PET-OMat-S (machine-learned potential) predicts that NaLaZrO4 (P4/nmm) has a lowest q = 0 optical phonon frequency ν_opt (minus sign if imaginary) of -68.55 cm^-1.